First-principles data

Compound & Symmetry & Case & Theory & Result \\
\hline
Mg$_{2}$Si & Fm$\bar{3}$m & +2% (111) biaxial strain, out-of-plane dimension fixed & SevenNet-0+D3(BJ) (machine-learned potential) & energy relative to the unstrained cell 6.992 meV/atom; mean in-plane stress, positive in tension 2.526 GPa \\
Al$_{4}$NbZr & F$\bar{4}$3m & +0.5% (001) biaxial strain & PET-OMat-S (machine-learned potential) & energy relative to the unstrained cell 0.676 meV/atom; mean in-plane stress, positive in tension 1.297 GPa \\
Mg2SiO4 & P-3m1 & +3% biaxial strain in the (0001) plane & r2SCAN+D3(BJ)-ATM & energy relative to the unstrained cell 13.51 meV/atom; mean in-plane stress, positive in tension 6.590 GPa \\
Ga2TeS & P-3m1 & +2.25% shear strain between [1-100] and [0001] & PET-OMat-S+D3(BJ) (machine-learned potential) & energy relative to the unstrained cell 0.314 meV/atom; shear stress 0.158 GPa \\